{"formula": "CoEuOS", "sg": "No. 186", "xc": "r²SCAN", "interband ε2 (3 eV)": 1.5, "interband ε2 (5 eV)": 4.4}
{"formula": "Sc2Y3S7", "sg": "No. 12", "xc": "r²SCAN", "interband ε2 (3 eV)": 0.89, "interband ε2 (5 eV)": 8.2}
{"formula": "ordered Mg0.5Zn1.5Ni", "sg": "No. 191", "xc": "r²SCAN", "interband ε2 (0.5 eV)": 64, "interband ε2 (0.75 eV)": 41, "interband ε2 (1 eV)": 26, "interband ε2 (1.25 eV)": 19, "interband ε2 (1.5 eV)": 15, "interband ε2 (2 eV)": 13}
{"formula": "Sr3Pt4Zn7", "sg": "C2/m", "xc": "r²SCAN", "interband ε2 (3 eV)": 9.9, "interband ε2 (5 eV)": 4.0}